Simulation summary

HISS + transition-state theory with r2SCAN prefactors run on interstitial H in amorphous InGaZnO4 (cooled at 3 K/ps), 168-atom sample no. 6 (remark: a learned potential made the glass; the activation energy is too high, to judge by measurements) finished: log10 D (cm²/s) at 100 °C, q = +1 = -24.9, log10 D (cm²/s) at 200 °C, q = +1 = -19.7, log10 D (cm²/s) at 300 °C, q = +1 = -16.4, log10 D (cm²/s) at 400 °C, q = +1 = -14.0